First-principles data

Q: What does r²SCAN+rVV10 give for GeO (space group Pmn21)?
A: The rms displacement at 298 K (Ge, a) is 0.086 Å, the rms displacement at 298 K (Ge, b) is 0.110 Å, the rms displacement at 298 K (Ge, c) is 0.101 Å, the rms displacement at 298 K (O, a) is 0.083 Å, the rms displacement at 298 K (O, b) is 0.141 Å and the rms displacement at 298 K (O, c) is 0.089 Å.

Task: estimate the r²SCAN+SOC result for InCrRh₂ (space group Fm3̄m, No. 225).
Answer: orbital moments (spins along [1 1 −1], Cr) 0.022 μB and orbital moments (spins along [1 −1 0], Cr) 0.026 μB

Q: What does r2SCAN give for Sc3Au2Al3 (space group P-62m)?
A: The quadrupole coupling size (Au) is 208 MHz and the highest NQR line (Au) is 104 MHz.

Task: estimate the r2SCAN result for amorphous bismuth titanium zinc oxide (Ti/(Bi+Ti+Zn) = 0.27, Zn/(Bi+Ti+Zn) = 0.19) (remark: a learned potential made the glass).
Answer: static dielectric constant 28.245

Q: What does r²SCAN+rVV10 give for Ag2Al2Te3Se (space group C2)?
A: The rms displacement at 298 K (Ag, a) is 0.176 Å, the rms displacement at 298 K (Ag, b) is 0.170 Å, the rms displacement at 298 K (Ag, c) is 0.177 Å, the rms displacement at 298 K (Al, a) is 0.114 Å, the rms displacement at 298 K (Al, b) is 0.119 Å and the rms displacement at 298 K (Al, c) is 0.118 Å.

Task: estimate the r²SCAN+rVV10 result for Os-189 Mossbauer data on OsAg₂Br₆ (space group R3̄, No. 148).
Answer: quadrupole coupling (Os) 21.61 mm/s, field gradient Vzz (Os) 30.3 ×10²¹ V/m² and field gradient's asymmetry (Os) 0.46

Task: estimate the r²SCAN+SOC result for FeHf₂P₂ (space group P6₃/mmc, No. 194).
Answer: magnetic anisotropy constant 0.82 MJ/m³ and magnetic anisotropy energy 0.40 meV per magnetic atom

Task: estimate the r2SCAN result for FeAu2CrS4 (space group P-3m1).
Answer: field gradient Vzz (Au) -45.5 ×10²¹ V/m², field gradient's asymmetry (Au) 0.01, quadrupole coupling size (Au) 602 MHz and highest NQR line (Au) 301 MHz